Calculated properties

| formula | system | functional | result |
|---|---|---|---|
| third transition state in the aqueous cleavage of the Si-N bond of Si(NH2)3-NHSiF3 (a cluster model of silicon nitride) by HF with H3O⁺ | 3 further explicit waters, etchant at 1 mol/L, its parts already together, associative path; at this point: H transfer | ωB97M-V/SMD//B3LYP-D4 | Wiberg bond order (WBO) of the silicon–nitrogen bond to the leaving group 0.74; IAO net charge q(Si) of the central atom 1.77 e; IAO charge q(N) of the leaving atom -1.21 e |
| second transition state in the aqueous cleavage of the Si-N bond of Si(OH)2-NH in the ring Si(OH)2NH(SiH2NH) (a cluster model of silicon nitride) by water (helped by H3PO4) | 3 further explicit waters, etchant at 1 mol/L, associative path; at this point: Si-N breaks and 2 H transfers | ωB97M-V/SMD//B3LYP-D4 | Wiberg bond order (WBO) of the silicon–nitrogen bond to the leaving group 0.33; IAO net charge q(Si) of the central atom 1.82 e; IAO charge q(N) of the leaving atom -0.96 e |
| second transition state in the aqueous cleavage of the Si-N bond of Si(NH2)2F-NHSiH3 (a cluster model of silicon nitride) by acetic acid | 3 further explicit waters, etchant at 1 mol/L, associative path; at this point: H transfer | ωB97M-V/SMD//B3LYP-D4 | Wiberg bond order (WBO) of the silicon–nitrogen bond to the leaving group 0.76; IAO net charge q(Si) of the central atom 1.81 e; IAO charge q(N) of the leaving atom -1.18 e |
| eighth transition state in the aqueous cleavage of the Si-N bond of Si(NH2)3-NHSi(NH2)3 (a cluster model of silicon nitride) by HF with H3O⁺ | 3 further explicit waters, etchant at 1 mol/L, its parts already together, associative path; at this point: Si-N breaks | ωB97M-V/SMD//B3LYP-D4 | Wiberg bond order (WBO) of the silicon–nitrogen bond to the leaving group 0.14; IAO net charge q(Si) of the central atom 1.82 e; IAO charge q(N) of the leaving atom -1.00 e |
| second intermediate in the aqueous cleavage of the Si-N bond of Si(OH)2-NH in the ring Si(OH)2NH(SiH2NH)3 (a cluster model of silicon nitride) by HF2⁻ | 3 further explicit waters, etchant at 1 mol/L, associative path; at this point: adduct | ωB97M-V/SMD//B3LYP-D4 | Wiberg bond order (WBO) of the silicon–nitrogen bond to the leaving group 0.79; IAO net charge q(Si) of the central atom 1.85 e; IAO charge q(N) of the leaving atom -1.18 e; WBI of the newly formed Si–F bond 0.47 |
| transition state of the first step of aqueous silicon–nitrogen bond cleavage by OH⁻ in the silicon nitride model compound Si(NH2)2F–NHSiH3 | 3 further explicit waters, etchant at 1 mol/L, associative path; at this point: Si-O forms | ωB97M-V/SMD//B3LYP-D4 | Wiberg bond order (WBO) of the silicon–nitrogen bond to the leaving group 0.77; IAO net charge q(Si) of the central atom 1.83 e; IAO charge q(N) of the leaving atom -1.20 e; forming-bond Si–O Wiberg index 0.11 |
| third transition state in the aqueous cleavage of the Si-N bond of Si(NH2)F2-NH2 (a cluster model of silicon nitride) by acid hydrolysis with H3O⁺ | 3 further explicit waters, etchant at 1 mol/L, associative path; at this point: H transfer | ωB97M-V/SMD//B3LYP-D4 | Wiberg bond order (WBO) of the silicon–nitrogen bond to the leaving group 0.66; IAO net charge q(Si) of the central atom 1.95 e; IAO charge q(N) of the leaving atom -0.94 e |
| third transition state in the aqueous cleavage of the Si-N bond of Si(NHSiH3)(OSiH3)(OH)-NHSiH3 (a cluster model of silicon oxynitride) by F⁻ | 3 further explicit waters, etchant at 1 mol/L, associative path; at this point: Si-N breaks and H transfer | ωB97M-V/SMD//B3LYP-D4 | Wiberg bond order (WBO) of the silicon–nitrogen bond to the leaving group 0.35; IAO net charge q(Si) of the central atom 1.82 e; IAO charge q(N) of the leaving atom -0.96 e |